Crystal & Case & Theory & Remark & Vacuum-level change caused by the adsorbate [eV] \\
\hline
Si$_2$H$_6$ adsorbed on the clean La$_2$O$_3$(0001) surface of the hexagonal phase & coverage 0.83 × 10¹⁴ cm⁻², molecular state & r2SCAN+rVV10 & at best metastable, as a reacted form is lower in r2SCAN+rVV10 & 0.79 \\
HfCp(NMe2)3 adsorbed on hydroxylated monoclinic ZrO2(-111), with 4.5 bridging OH per nm² & coverage 0.75 × 10¹⁴ cm⁻², molecular state & r2SCAN+rVV10 & partly dissociated, with a bond stretched by over 18%; at best metastable, as a reacted form is lower in r2SCAN+rVV10; a bond of the surface opens & 0.21 \\